r²SCAN gives ScPtGa (space group P-62m) a shortest Pt–Ga distance of 2.60 Å and a shortest Sc–Pt distance of 2.80 Å.
r²SCAN predicts that Pd7GaAs2Te2 (space group I4/mmm) has an unscreened Drude plasma energy of 4.78 eV, a minimum unscreened ħω_p over polarizations of 1.80 eV, a lowest plasmon excitation energy of 15.39 eV, a negative of the ratio of the real to the imaginary part of the permittivity at 633 nm of 0.61, an absorptance averaged over the solar spectrum in the opaque limit of 32 % and a visible light transmittance of a 10 nm film of 23 %.